DFT results

SnSi₅C₆ (space group P3m1)
functional: PET-OMat-S (machine-learned potential)
atomic volume: 11.4 Å^3/atom

ZrHfO₄ (space group Cmmm)
functional: GGA-PBEsol
atomic volume: 12.5 Å^3/atom

Zn₂CdMgSi₂O₈ (space group C2), (010) biaxial strain, ε = -1%
functional: MACE-MPA-0 (machine-learned potential)
atomic volume: 12.4 Å^3/atom

AlInPAs (space group Pm), uniaxial strain ε = +1.5% along [010]
functional: PET-OMAD-S+D3(BJ) (machine-learned potential)
atomic volume: 23.5 Å^3/atom